Simulation summary

According to DFT-PBEsol, tetragonal Ta<sub>2</sub>Co in I4/mcm (remark: doubtful: it includes the strain energy of another functional's geometry) has an E<sub>f</sub> of -0.25 eV/atom.

According to DFT (LDA), TlGaSSe in P-6m2 (remark: doubtful: it includes the strain energy of another functional's geometry) has an E<sub>f</sub> of -0.35 eV/atom.